First-principles data

At the GAM level, O3 Pt1 Sr1 (Cmcm, No. 63) shows a Debye temperature from elastic wave velocities of 398.5 K.
At the PBEsol level, Re1 Sb4 V1 (Cm, No. 8) shows a Debye temperature from elastic wave velocities of 294.7 K.
At the PET-OMat-S (machine-learned potential) level, Al1 As2 B3 P2 (Cmm2, No. 35) shows a Debye temperature from elastic wave velocities of 629.9 K.
At the HSE12s level, Al3 Ta1 Ti2 (Pmmm, No. 47) shows a Debye temperature from elastic wave velocities of 499.3 K.
At the GAM level, Bi1 Ca2 I1 O6 (R3, No. 146) shows a Debye temperature from elastic wave velocities of 301.9 K.
At the PBEsol level, Ba2SnS3 (P-3m1) shows a Debye temperature from elastic wave velocities of 252.0 K.
According to HSE06, Cl1 I1 Na1 (P1, No. 1) has a Debye temperature from elastic wave velocities of 113.2 K.
According to HSE06, Rh2PtCu3 (Amm2) has a Debye temperature from elastic wave velocities of 329.8 K.
At the PBEsol level, Ba4 Cl1 F1 N2 (R-3m, No. 166) shows a Debye temperature from elastic wave velocities of 232.6 K.
According to PBEsol, Li1 Rb1 Te1 (P-6m2, No. 187) has a Debye temperature from elastic wave velocities of 186.4 K.
According to PBEsol, Ni1 Ru1 Zn1 Zr1 (F-43m, No. 216) has a Debye temperature from elastic wave velocities of 340.5 K.
At the PBEsol level, Hf2Pt2S2Te5Se (Cm) shows a Debye temperature from elastic wave velocities of 194.1 K.
According to PBEsol, Au1 Bi1 K2 (Cmcm, No. 63) has a Debye temperature from elastic wave velocities of 116.5 K.
According to HISS, Cl1 I1 K1 (Cm, No. 8) has a Debye temperature from elastic wave velocities of 96.28 K.
At the PBEsol level, PbCdSTe (R3m) shows a Debye temperature from elastic wave velocities of 128.4 K.
At the PBEsol level, In1 Mo2 O8 Tl1 (P-3m1, No. 164) shows a Debye temperature from elastic wave velocities of 222.5 K.